compound & space group & case & functional & result \\
\hline
Zn$_{4}$Ag$_{2}$Ba$_{3}$ & C2/m & - & DFT (r2SCAN) & Fermi-level density of states 0.63 per eV per atom \\
Ta4W & I4/m & - & DFT (r2SCAN) & Ta–W nearest-neighbor distance 2.78 Å \\
TiCu$_{2}$Sb & P4/mmm & - & DFT (r2SCAN) & reflectivity at 450 nm 46 %; reflectivity at 550 nm 43 %; reflectivity at 633 nm 48 %; reflectivity at 650 nm 48 % \\
Pd$_{2}$Ba$_{3}$ & R$\bar{3}$c & - & DFT (r2SCAN) & abs(C$_{Q}$) for Pd 32.0 MHz; highest nuclear quadrupole resonance frequency of palladium 9.59 MHz \\
Ni$_{5}$Sr$_{2}$B$_{4}$ & C2/m & - & DFT (r2SCAN) & Bader partial charge averaged over Sr sites 1.33 e; Bader partial charge averaged over Ni sites -0.16 e; Bader partial charge averaged over B sites -0.47 e \\
NiRbAsCl$_{6}$ & P312 & - & r²SCAN+U+rVV10 shifted to the HSE06 gap & threshold energy for direct absorption of 1 per micrometer 4.69 eV; computed absorption onset energy minus bandgap 0.91 eV; threshold energy for direct absorption of 10 per micrometer 4.74 eV; optical absorption coefficient for vertical transitions at a wavelength of 589 nm 0.00 per μm; ideal solar cell efficiency for a 0.5 μm thick absorber with direct absorption only 0.1 % \\
Cs2CuBr7 & I4/mmm & - & r²SCAN+rVV10 & m$_{n}$* parallel to the (001) plane 0.20 m0 \\
PaAg$_{2}$K$_{2}$Se$_{4}$ & C2/m & - & r²SCAN+rVV10 & energy above hull (E$_{hull}$) 0.0 meV/atom; atomization energy per atom 4.05 eV per atom; density 5.81 g/cc; ΔE$_{f}$ with SOC -1.175 eV per atom \\
Cs2TeI4Br2 & I4/mmm & - & r²SCAN+rVV10 & volume 42 Å^3/atom \\
Hf$_{6}$GeSb$_{2}$ & P$\bar{6}$2m & - & DFT (r2SCAN) & average Bader volume of Hf 17.7 Å3; average Bader volume of Ge 22.8 Å3; average Bader volume of Sb 29.8 Å3 \\
C$_{20}$H$_{20}$N$_{6}$NiO$_{10}$ & P$\bar{1}$ & - & r²SCAN+rVV10 & elastic stiffness constant C$_{24}$ -4.6 GPa; elastic stiffness constant C$_{25}$ 3.3 GPa; elastic stiffness constant C$_{26}$ -2.8 GPa; elastic stiffness constant C$_{34}$ -4.8 GPa; elastic stiffness constant C$_{35}$ 9.9 GPa; elastic stiffness constant C$_{36}$ -4.2 GPa \\
Pt$_{8}$MgCa$_{3}$ & R3m & - & DFT (r2SCAN) & Bader partial charge averaged over Ca sites 1.42 e; Bader partial charge averaged over Mg sites 1.61 e; Bader partial charge averaged over Pt sites -0.73 e \\
MgCsAsCl$_{6}$ & P312 & - & r²SCAN+rVV10 & m$_{e}$* 2.50 m0 \\
Ga$_{2}$Ba$_{2}$KF$_{11}$ & I4/mmm & - & DFT (r2SCAN) & m*$_{DOS}$ (electrons) 0.59 m0; effective density of states in the conduction band at 300 K 1.1e+19 cm⁻³; splitting between the lowest and second-lowest conduction bands 1.52 eV; hole mass 13 m0; m$_{dh}$* 19 m0; valence-band effective DOS at 300 K 2e+21 cm⁻³ \\
C$_{7}$H$_{4}$N$_{3}$OTl & P2$_{1}$/c & - & r²SCAN+rVV10 & effective electron mass in the b direction 1.7 m0; m$_{e}$* (3° from [100]) 3.4 m0; electron mass 3° off the ab-plane normal 41 m0 \\
C$_{17}$H$_{15}$BrN$_{2}$O$_{2}$ & P$\bar{1}$ & - & r²SCAN+rVV10 shifted to the HSE06 gap & principal refractive index at 589 nm (49° from b) 1.70; refractive index for 589 nm light polarised at an angle of 34° to the a-axis 1.86; principal refractive index at 589 nm (axis inclined 14° to c) 1.92 \\
SnFeMg$_{14}$ & Amm2 & - & DFT (r2SCAN) & Bader partial charge averaged over Fe sites -3.30 e; Bader partial charge averaged over Sn sites -2.76 e \\
In$_{4}$Ir$_{2}$Mg & R$\bar{3}$m & - & DFT (r2SCAN) & ΔE$_{f}$ -0.3 eV per atom \\
Ba4GdTc3O12 & C2/m & 155Gd Mössbauer spectrum & DFT (r2SCAN) & δ(Gd) relative to the SmPd$_{3}$ source 0.46 mm/s; Gd quadrupole interaction eQV_zz -1.31 mm/s; V$_{zz}$(Gd) -2.98 ×10²¹ V/m²; Gd-site field-gradient asymmetry parameter 0.60 \\
NiPdTe4 & P2/m & - & r²SCAN+rVV10 & Bader partial charge averaged over Ni sites 0.09 e; Bader partial charge averaged over Pd sites -0.18 e; Bader partial charge averaged over Te sites 0.02 e \\
PtFe$_{4}$Cr & F$\bar{4}$3m & - & DFT (r2SCAN) & abs. cross section per particle volume (small sphere in water, 400–700 nm) 12 μm²/μm³; abs. cross section per particle volume (small sphere in water, 700–1350 nm) 3.7 μm²/μm³ \\
Al$_{3}$Ba$_{4}$Ge$_{5}$ & P$\bar{6}$m2 & - & DFT (r2SCAN) & ħω_p 3.38 eV; square root of the mean-square Fermi velocity 5.51 ×10⁵ m/s; bulk resistivity × electron mean free path 24.2 ×10⁻¹⁶ Ω m²; minimum unscreened plasma frequency 1.65 eV; highest plasma frequency ω$_{p}$ in any direction 3.97 eV; ρ$_{0λ}$ along the best axis 17.8 ×10⁻¹⁶ Ω m² \\
Rh$_{4}$Hf$_{3}$Mg & R$\bar{3}$m & - & DFT (r2SCAN) & real dielectric function ε$_{1}$(633 nm) 1.4; Im(ε) at 633 nm 10 \\
Rb3Dy3NpS8 & R-3m & - & r²SCAN+rVV10 & volume 29 Å^3/atom \\